Computed values

When an O atom (in CH3O; bonded to C, and to Hf of the surface; accepting 2 H bonds from O) of reacted SiMe3(OMe) (split into C3H9Si (on O) and CH3O (on Hf)) on hydroxyl-covered monoclinic HfO<sub>2</sub>(-111) with OH densities of 2.3 nm⁻² (terminal) and 2.3 nm⁻² (bridging) (adsorbate coverage of 0.76 per nm²) is calculated with HSE06 ΔSCF on r2SCAN+rVV10 geometries (remark: its lab check passed, but had no case like this; other products may be lower), the O 1s core-electron binding energy (CEBE) from the adsorbate-free substrate's vacuum level on a scale anchored to one measured line is 536.05 eV and the XPS chemical shift of O 1s from the substrate component is 0.85 eV.